Formula  Case  Functional  Remark  Result
near-interface Ga dangling bond with three N back-bonds at SiO2 on both polar faces of Al0.25Ga0.75N  0.6 Å into the Al0.25Ga0.75N from interface 1, the metal face, (0001), of Al0.25Ga0.75N against SiO2, total charge 0, reaction: Ga• + H2O → Ga-OH + H  DFT (r2SCAN)  one path at one site in one model; the released atom ends up bonded, not free; more than one step, with one saddle converged; not checked against measurements  E_TS relative to neutral DB + H2O(g) -0.63 eV
Ga dangling bond back-bonded to three As atoms near the HfO2/GaAs(110) interface  1.0 Å into the GaAs from interface 2, the lower (110) face of GaAs against HfO2, total charge 0, reaction: Ga• + H2O → Ga-OH + H  RPBE  one path at one site in one model; the released atom ends up bonded, not free; not checked against measurements  E_TS relative to neutral DB + H2O(g) 1.15 eV; FS energy referenced to the separated reactants, neutral dangling bond and gas-phase H2O 0.58 eV